Task: estimate the PBEsol result for Si: silicon with 2 Si removed, in charge state −1, structure 7d6bc2.
Answer: E − E$_{initial}$ -0.84 eV